According to strained cells' levels (r2SCAN, without spin-orbit coupling), potassium tritelluride (space group Pnma) (temperature: 600, bands: hse06, carriers: electrons, doping: 19) has a conduction-band deformation potential of 1.5 eV. At the derived from Berry phases for the Born charges (r2SCAN+U) level, Al3VO6 (space group R3) shows a maximum principal value of the vanadium Born effective charge tensor of 3.53 e.